Relaxed structures from a DFT study of gaseous PH(NEt2)2; name: bis(diethylamino)phosphine

They can include metastable forms and fragments. An ion may have rearranged or come apart. Learned potentials proposed many of the starting structures.

The neutral form of PH(NEt2)2 (8 C, 21 H, 2 N and 1 P atoms, singlet), relaxed in ωB97X-D3(BJ):
32
pbc="F F F"
P 0.029 0.097 1.654
H 0.575 1.383 1.9
C 2.926 -2.371 0.733
C 1.481 -1.905 0.574
N 1.317 -0.46 0.702
C 1.998 0.364 -0.289
C 1.509 0.168 -1.725
H 2.974 -3.472 0.721
H 3.571 -2.007 -0.082
H 3.344 -2.015 1.687
H 0.859 -2.368 1.357
H 1.082 -2.27 -0.393
H 1.869 1.416 0.009
H 3.084 0.169 -0.244
H 1.72 -0.85 -2.089
H 2.013 0.873 -2.404
H 0.423 0.332 -1.797
C -2.193 -1.137 -0.751
C -2.374 -0.26 0.49
N -1.274 0.667 0.732
C -1.256 1.871 -0.089
C -2.246 2.932 0.391
H -3.062 -1.8 -0.893
H -1.294 -1.764 -0.655
H -2.085 -0.529 -1.664
H -3.316 0.31 0.412
H -2.473 -0.902 1.38
H -0.24 2.291 -0.07
H -1.462 1.622 -1.147
H -3.28 2.553 0.383
H -2.008 3.239 1.421
H -2.21 3.822 -0.257

The cation of PH(NEt2)2 (8 C, 21 H, 2 N and 1 P atoms, charge +1, doublet), relaxed in ωB97X-D3(BJ):
32
pbc="F F F"
P 0.339 0.544 1.143
H 0.751 1.897 1.148
C 1.518 -2.536 0.075
C 1.113 -1.294 -0.713
N 1.397 -0.049 0.014
C 2.772 0.478 -0.026
C 3.007 1.304 -1.286
H 1.307 -3.436 -0.522
H 2.592 -2.535 0.316
H 0.952 -2.606 1.017
H 0.038 -1.31 -0.943
H 1.657 -1.234 -1.668
H 2.936 1.09 0.875
H 3.466 -0.374 0.036
H 2.86 0.706 -2.198
H 4.042 1.676 -1.292
H 2.33 2.17 -1.322
C -2.487 -1.73 0.82
C -2.172 -0.373 1.432
N -1.192 0.403 0.641
C -1.68 1.118 -0.558
C -2.311 2.463 -0.224
H -3.259 -2.242 1.414
H -1.594 -2.375 0.8
H -2.87 -1.636 -0.208
H -3.083 0.239 1.526
H -1.771 -0.493 2.45
H -0.832 1.245 -1.25
H -2.4 0.458 -1.066
H -3.165 2.347 0.461
H -1.582 3.14 0.248
H -2.679 2.946 -1.141

The neutral form of P(NEt2)2 (8 C, 20 H, 2 N and 1 P atoms, doublet), relaxed in ωB97X-D3(BJ):
31
pbc="F F F"
P -1.209 0.281 0.901
C -1.352 -2.213 -1.587
C -0.162 -1.585 -0.86
N -0.469 -1.192 0.51
C -0.427 -2.237 1.523
C 0.979 -2.452 2.082
H -2.185 -1.495 -1.638
H -1.713 -3.114 -1.065
H -1.078 -2.503 -2.614
H 0.693 -2.283 -0.847
H 0.171 -0.691 -1.408
H -1.108 -1.953 2.343
H -0.822 -3.179 1.104
H 0.989 -3.258 2.833
H 1.687 -2.726 1.283
H 1.343 -1.528 2.557
C 1.743 2.203 1.299
C 1.219 1.369 0.13
N -0.236 1.363 0.036
C -0.864 2.51 -0.605
C -0.941 2.361 -2.124
H 1.361 1.803 2.251
H 1.421 3.254 1.22
H 2.844 2.189 1.331
H 1.56 0.328 0.241
H 1.638 1.737 -0.823
H -0.316 3.431 -0.338
H -1.881 2.624 -0.195
H 0.061 2.233 -2.563
H -1.404 3.247 -2.588
H -1.543 1.476 -2.387

The cation of P(NEt2)2 (8 C, 20 H, 2 N and 1 P atoms, charge +1, singlet), relaxed in ωB97X-D3(BJ):
31
pbc="F F F"
P 0.612 -1.042 0.436
C 1.108 0.688 3.501
C 1.807 0.448 2.172
N 0.854 0.441 1.021
C 0.42 1.783 0.58
C 1.264 2.291 -0.582
H 0.565 1.645 3.516
H 0.394 -0.121 3.719
H 1.853 0.716 4.309
H 2.334 -0.519 2.186
H 2.563 1.219 1.957
H -0.648 1.76 0.335
H 0.518 2.449 1.448
H 0.941 3.304 -0.866
H 1.174 1.64 -1.465
H 2.328 2.34 -0.306
C -2.647 0.071 -0.411
C -1.416 -0.082 -1.295
N -0.477 -1.084 -0.752
C -0.632 -2.453 -1.329
C -0.004 -2.574 -2.708
H -3.343 0.797 -0.857
H -2.381 0.423 0.598
H -3.179 -0.887 -0.304
H -0.893 0.87 -1.44
H -1.703 -0.427 -2.298
H -1.711 -2.674 -1.345
H -0.171 -3.172 -0.634
H -0.172 -3.587 -3.102
H -0.44 -1.862 -3.426
H 1.081 -2.399 -2.661

The anion of P(NEt2)2 (8 C, 20 H, 2 N and 1 P atoms, charge -1, singlet), relaxed in ωB97X-D3(BJ):
31
pbc="F F F"
P -1.401 0.323 1.01
C -2.498 -2.76 -0.929
C -1.458 -1.635 -1.015
N -0.956 -1.214 0.276
C 0.079 -2.061 0.83
C 1.481 -1.816 0.251
H -3.364 -2.414 -0.342
H -2.086 -3.653 -0.429
H -2.85 -3.066 -1.932
H -0.634 -1.962 -1.689
H -1.925 -0.76 -1.492
H 0.105 -1.882 1.918
H -0.175 -3.135 0.689
H 2.227 -2.496 0.703
H 1.5 -1.975 -0.841
H 1.793 -0.779 0.442
C 0.996 3.11 2.017
C 1.014 1.736 1.335
N -0.162 1.476 0.529
C -0.138 2.077 -0.788
C 0.696 1.31 -1.825
H 0.124 3.176 2.687
H 0.917 3.926 1.278
H 1.913 3.28 2.612
H 1.062 0.957 2.112
H 1.949 1.646 0.737
H 0.241 3.121 -0.735
H -1.181 2.136 -1.141
H 1.749 1.219 -1.507
H 0.684 1.82 -2.806
H 0.298 0.293 -1.953
